Simulation summary

Formula, Symmetry, System, Functional, Lowest As–Se antisite pair formation energy [eV]
In3AsSe3, Cm, elements: As and Se, r2SCAN+rVV10, 0.39